Computed values

* triclinic GaSnCsF6 in P1, #1, -2.4% axial strain in the [001] direction: DFT-HSE06 (remark: doubtful: this method may have relaxed the cell to another structure than the given one) calculated energy gap 5.6 eV
* WNi3In2 in P4/mmm: AM05 V/N 14 Å3/atom
* BSi2P in I-42d: DFT-HSE06 calculated minimum direct band gap 0.969 eV
* cubic Cu5Nb in F-43m, #216: DFT (LDA) V/N 12 Å3/atom
* cubic Cs3SO4F in P-43m, #215: HSE06+BSE lowest direct exciton binding energy 1.334 eV, refractive index at λ = 589 nm from the Bethe–Salpeter equation 1.583
* trigonal Fr6Te2SeS in P3, #143: optB86b-vdW calculated energy gap 1.3 eV
* orthorhombic ScYN2 in Pmmn, #59, +0.75% (001) biaxial strain: DFT-PBEsol (remark: without LO-TO splitting) maximum zone-center phonon frequency (no LO-TO splitting) 572 cm-1
* hexagonal Al2Ag3Zn3 in P-62m, #189: BEEF-vdW density of states N(E) averaged over approximately E_F ± 0.2 eV 0.330 states/eV per atom
* orthorhombic ZrZnCu2S2Te2 in Fmm2, #42, at 4 GPa: PET-OMat-S (machine-learned potential) V/N 22 Å3/atom
* V5Mo in C2/m: DFT-HSE06 (remark: doubtful: it relaxed to a cell whose proportions differ from the given one's by over 8%; without LO-TO splitting) maximum zone-center phonon frequency (no LO-TO splitting) 295 cm-1
* YNbS4 in I41/a: AM05 (remark: doubtful: it includes the strain energy of another functional's geometry) ΔE_f -1.2 eV atom⁻¹
* hexagonal Mo3Ti3Ge2Si in P-62m, #189: DFT-r2SCAN density of states N(E) averaged over approximately E_F ± 0.4 eV 0.727 states/eV per atom
* orthorhombic ZnAsTe in Pmn21, #31, same cell size and shape as CoAsTe: SG4 density of states N(E) averaged over approximately E_F ± 0.2 eV 0.383 states/eV per atom
* tetragonal WHf2 in I4/mmm, #139: DFT-PBEsol calculated energy gap 0.0 eV
* hexagonal LiIrNb in P-62m, #189: DFT-HSE06 (remark: doubtful) density of states N(E) averaged over approximately E_F ± 0.2 eV 0.604 states/eV per atom
* TiVS2Te2 in P-6m2: SCAN calculated energy gap 0.0 eV
* rhombohedral In6Au2AgNi3 in R-3, #148, +4.5% (0001) biaxial strain: vdW-DF3-opt1 density of states N(E) averaged over approximately E_F ± 0.4 eV 0.490 states/eV per atom
* tetragonal NbW3GeSi7 in P4mm, #99: PET-MAD-S 1.6 (machine-learned potential) ΔE_f -0.3 eV atom⁻¹
* rhombohedral FeCsF6 in R-3m, #166: MACE-MPA-0 (machine-learned potential) (remark: doubtful: it relaxed to a cell whose proportions differ from the given one's by over 8%) lowest zone-centre optic mode frequency (negative when imaginary) -44.85 cm-1
* Nb3ReS8 in R3m: r2SCAN+D3(BJ) (remark: without LO-TO splitting) maximum zone-center phonon frequency (no LO-TO splitting) 414 cm-1
* monoclinic CaCdBa2Se4 in P2/m, #10: SevenNet-l3i5 (machine-learned potential) ΔE_f -1.6 eV atom⁻¹
* Ti3PtZn2 in P4mm: DFT-r2SCAN incompressibility 143 GPa
* Rb2P2SO5 in Imm2: DFT (LDA) mean clamped-ion dielectric constant 2.442, directionally averaged long-wavelength refractive index 1.563
* Mo2SSeTe2 in R3m, -2.4% biaxial strain in the (0001) plane: rVV10 V/N 22 Å3/atom
* orthorhombic ZnCu2Mn2Hf in Imm2, #44: DFT-HSE06 density of states N(E) averaged over approximately E_F ± 0.4 eV 0.405 states/eV per atom, ω_max(Γ) of the simulation cell 346.8 cm-1
* hexagonal Al2ScN3 in P-6m2, #187: DSH calculated minimum direct band gap 4.051 eV
* K2Li2SeTe in P4mm: PET-OMAD-S (machine-learned potential) modulus of rigidity (Hill average) 13.75 GPa, Young's modulus E in the Hill approximation 34.16 GPa, elastic stiffness constant C11 43.26 GPa, elastic stiffness constant C12 9.35 GPa, elastic stiffness constant C13 14.94 GPa, elastic stiffness constant C33 33.95 GPa
* PtAl6Si2 in P-62m: DFT-r2SCAN D_calc 4.743 g/cc, average nearest-neighbor distance ⟨d_NN⟩ 2.536 Å, cell length a 6.634 Å, c-axis lattice parameter 3.795 Å, average distance from the Pt site to its 9 nearest neighbors 2.570 Å
* tetragonal VLaNaO4 in P4/nmm, #129, -2.25% [001] uniaxial strain, lateral dimensions fixed: SevenNet-0 (machine-learned potential) (remark: not the ground state) lowest zone-centre optic mode frequency (negative when imaginary) 62.95 cm-1
* tetragonal Cu2LiY3 in P4/mmm, #123: DFT-r2SCAN room-temperature resistivity 33 μΩ-cm
* hexagonal Ti4AsN2S in P-6m2, #187: DFT-r2SCAN room-temperature resistivity 24 μΩ-cm
* trigonal tin carbide (SnC) in P3m1, #156, +1.6% (0001) biaxial strain: r2SCAN+D3(BJ)-ATM (remark: doubtful) mean clamped-ion dielectric constant 9.782, directionally averaged long-wavelength refractive index 3.128